Computed values

When Cu3FeO6 (Ia-3) is calculated with r2SCAN+U, the net magnetization is 0.5 μB per atom.

We ran r²SCAN on CaF2 (P-62m) and found that its net magnetization is 0.0 μB per atom.